Simulation summary

## Cs2Se3 (Cmc2_1, #36)
DFT-PBE results
ΔH_f: -0.8 eV per atom

## Pd4SiZr (P-6, #174)
DFT-PBEsol results
remark: doubtful: it includes the strain energy of another functional's geometry
ΔH_f: -0.7 eV per atom

## Ba2HfO4 (I4/mmm, #139)
MS2 results
remark: doubtful: it includes the strain energy of another functional's geometry
ΔH_f: -3.3 eV per atom

## GeN2OSi (Cc, #9)
MACE-MPA-0+D3(BJ) (machine-learned potential) results
ΔH_f: -1.2 eV per atom